With r²SCAN+rVV10, we obtain for HfCl4 on α-quartz SiO2(0001) with 9.7 geminal silanols per nm² (coverage 0.70 × 10¹⁴ cm⁻², molecular state) a shortest bond length between an Hf atom of the adsorbate and an O atom of the surface of 2.29 Å, a min. d(H···Cl), H-bond with surface O-H as the donor of 2.42 Å and a largest Hf-Cl bond length change, adsorbed minus free molecule of 0.136 Å.
Calculations on HfCp2Cl2 adsorbed on W(110), with half a layer of O in threefold hollows (2×1) (coverage 0.88 × 10¹⁴ cm⁻², molecular state) with vdW-DF2 yield a shortest bond length between an Hf atom of the adsorbate and an O atom of the surface of 2.28 Å.
Calculations on HfI4 adsorbed on TiN(111), with a full layer of O in the places of the next N, and H on one O in three (coverage 1.08 per nm², intact) with r²SCAN+rVV10 (remark: an idealized termination) yield a shortest bond length between an Hf atom of the adsorbate and an O atom of the surface of 2.02 Å, a min. d(H···I), H-bond with surface O-H as the donor of 2.29 Å and a largest Hf-I bond length change, adsorbed minus free molecule of 0.167 Å.
Calculations on Hf(NMe2)4 adsorbed on Ru(0001), with a quarter layer of O in hcp hollows (2×2) (coverage 0.99 per nm², intact) with vdW-DF2 yield a shortest bond length between an Hf atom of the adsorbate and an O atom of the surface of 2.19 Å.